Computed values

Ru(0001) slab with an ordered (2×2) overlayer of O adatoms in threefold hcp positions (¼ monolayer), surface Ru atom (bonded to 9 Ru, and to Cl of the adsorbate; 1.2 Å below the adsorbate-free surface's top heavy atom; one of 3 alike) beside the adsorbed product of the step HfCl4 → HfCl3* + Cl*, at a coverage of 0.99/nm²
functional: r2SCAN ΔSCF on r2SCAN+rVV10 geometries
remark: its lab check passed, but had no case like this; the product may have lower forms
Ru 3d5/2 core-level binding energy relative to E_F (calibrated against one experimental peak): 279.71 eV
Ru 3d5/2 chemical shift referenced to the substrate's own Ru 3d5/2 line: -0.28 eV
ΔBE_initial(Ru 3d5/2) vs. substrate peak: -0.23 eV
Ru 3d5/2 final-state shift vs. the substrate line: -0.05 eV

RuAl(110) (clean surface), surface Ru atom (bonded to 6 Al and 4 Ru, and to O and C of the adsorbate; 0.1 Å above the adsorbate-free surface's top heavy atom; one of 2 alike) beside reacted Cr(CO)6 (split into C5CrO5 (on Al and Ru) and CO (on Al and Ru)), at a coverage of 1.00/nm²
functional: RPBE ΔSCF on r2SCAN+rVV10 geometries
remark: its lab check passed, but had no case like this; its calibration, in a metal, may not carry over; other products may be lower
Ru 3d5/2 core-level binding energy relative to E_F (calibrated against one experimental peak): 278.92 eV